Simulation summary

[PBEsol on HSE06 geometries] 4H-silicon carbide, Al_Si–Ge_Si complex, 4H polytype, charge 0, spin 1/2, on the hexagonal site of Si and the hexagonal site of Si, about C1 symmetry, nucleus: Ge with 4 C at 1.95 to 1.98 Å, part of the defect, 4.84 Å from the atom with the most spin (remark: probably depends on the cell's size): C_Q(⁷³Ge) = -10.5 MHz, Voronoi spin population of the atom = 0.008 electrons